First-principles data

V<sub>3</sub>C<sub>2</sub> (space group #63); r2SCAN; volume: 9.7 Å³ per atom